Calculated properties

AlPdTi (space group P6_3/mmc, no. 194) by MACE-MPA-0 (machine-learned potential) -> volume 15.4 Å³ per atom